We ran DFT-r2SCAN on one Ge interstitial in carbon-doped oxide (SiCOH) with one in four bridges being CH2 (charge +1, mean over cells' lowest sites) (remark: the glass is a bond-switching model) and found that its q_Bader(Ge) is 0.77 e and its total spin magnetic moment is 1 Bohr magnetons.

When a Ge atom (bonded to 4 H) of intact adsorbed GeH4 on bare β-Si3N4(0001) (coverage 0.67 per nm²) is calculated with r2SCAN on r2SCAN+rVV10 geometries (remark: the surface is metastable, as it has a lower form; at best metastable, as a reacted form is lower), the Bader charge on Ge in the ground state is 1.37 e, the Ge Bader charge (core-hole state, incl. hole charge) is 1.33 e and the number of electrons gained by the adsorbate on core-hole formation from Bader analysis, which overestimates the charge transfer is 0.35.

We ran DFT-r2SCAN on Ge hopping between interstitial positions in tantalum nitride in P-6m2 and found that its QTAIM charge of Ge in the ground-state configuration is -0.48 e, its Ge magnetic moment in the lowest-energy configuration is 0 Bohr magnetons, its ΔV_rel (ground state) is 23.0 Å^3, its minimum Ge-N distance in the ground state is 1.88 Å and its minimum Ge-Ta distance in the ground state is 2.38 Å.

We ran DFT-r2SCAN on interstitial Ge in amorphous Ru50Zr50 (relaxed from the largest voids, mean over sites) (remark: a learned potential made the glass) and found that its Ge Bader charge in the transition state for the lowest-barrier migration hop is -0.97 e, its atoms-in-molecules (AIM) volume of Ge at the saddle of the easiest diffusion jump is 20.9 Å^3, its Ge magnetic moment at the saddle point of the easiest hop is 0 Bohr magnetons and its nearest-neighbour distance of Ge at the saddle point of the lowest-barrier hop is 2.42 Å.

We ran r2SCAN on r2SCAN+rVV10 geometries on a surface Ge atom (bonded to 2 Ge, and to O of the adsorbate; 0.8 Å below the adsorbate-free surface's top heavy atom) beside adsorbed atomic O on bare (100)-oriented germanium surface with asymmetric dimers in a primitive (2×2) pattern (coverage 0.78 per nm²) (remark: a bond of the surface opens; less sure, as electrons probably drifted into a level that the hole pulls down) and found that its Ge Bader charge (core-hole state, incl. hole charge) is 0.56 e.

When Ge diffusing by the vacancy mechanism in ruthenium monosilicide in Pm-3m (on Si's site, paired with a vacancy of Si) is calculated with DFT-r2SCAN, the Bader charge on Ge at the saddle point is 0.40 e, the m_Ge at the TS is 0 Bohr magnetons, the saddle-point relaxation volume is 3.1 Å^3, the shortest Ge–Ru separation in the transition-state geometry is 2.52 Å and the shortest Ge–Si separation in the transition-state geometry is 2.91 Å.

When a pair made of Ge incorporated on the Al sublattice and Hf incorporated on the Al sublattice in wurtzite aluminum nitride in P6_3mc (charge -2, atom: Ge with 3 N at 2.01 to 2.14 Å and 1 Hf at 2.47 Å, part of the defect) is calculated with DFT-r2SCAN, the ground-state Bader charge of Ge is 0.43 e.

When an extra Ge atom in OSG (SiCOH) with a CH3:Si ratio of 1:3 (charge +2, mean over cells' lowest sites) is calculated with DFT-r2SCAN (remark: the glass is a bond-switching model), the q_Bader(Ge) is 1.44 e and the total spin magnetic moment is 0.0 Bohr magnetons.

When Ge incorporated on the Mo sublattice in molybdenum monocarbide in P-6m2 is calculated with DFT-r2SCAN, the Ge Bader charge is 0.96 e, the μ(Ge) is 0 Bohr magnetons, the relaxation volume ΔV_rel is 1.0 Å^3, the closest Ge-C contact is 2.28 Å and the closest Ge-Mo contact is 2.79 Å.

We ran DFT-r2SCAN on an extra Ge atom in amorphous AlN (charge +1, mean over cells' lowest sites) (remark: a learned potential made the glass; charge or spin leaves the guest in some cells) and found that its q_Bader(Ge) is 0.52 e and its total spin magnetic moment is 1 Bohr magnetons.

When Ge hopping between interstitial positions in trimolybdenum silicide in Pm-3n is calculated with DFT-r2SCAN, the Bader charge on Ge at the saddle point is -0.89 e, the m_Ge at the TS is 0 Bohr magnetons, the saddle-point relaxation volume is 24.2 Å^3, the shortest Ge–Si separation in the transition-state geometry is 2.11 Å and the shortest Ge–Mo separation in the transition-state geometry is 2.26 Å.

We ran DFT-r2SCAN on Ge on La's site next to Y on La's site in hexagonal La2O3 in P-3m1 (charge -3, atom: Ge with 2 O at 1.99 to 2.09 Å and 1 La at 3.17 Å, part of the defect) and found that its ground-state Bader charge of Ge is 0.22 e.

We ran r2SCAN on r2SCAN+rVV10 geometries on a surface Ge atom (bonded to Si and 2 Ge, and to O of the adsorbate; 0.6 Å below the adsorbate-free surface's top heavy atom) beside intact adsorbed O2 on (100)-oriented Si0.5Ge0.5 with a bare surface (tilted dimers, p(2×2) superstructure) (coverage 0.82 per nm²) (remark: one random arrangement of the alloy; at best metastable, as a reacted form is lower) and found that its Bader charge on Ge in the ground state is 0.41 e and its Ge Bader charge (core-hole state, incl. hole charge) is 0.09 e.

We ran DFT-r2SCAN on a pair made of Al incorporated on the Ga sublattice and Ge incorporated on the Ga sublattice in hexagonal gallium nitride (charge +1, atom: Ge with 4 N at 1.88 to 1.89 Å, part of the defect) and found that its ground-state Bader charge of Ge is 2.02 e.

When a pair made of Ge incorporated on the Al sublattice and Ge incorporated on the Al sublattice in corundum (alumina) (charge 0, atom: Ge with 6 O at 2.04 to 2.39 Å, part of the defect) is calculated with DFT-r2SCAN, the ground-state Bader charge of Ge is 1.37 e.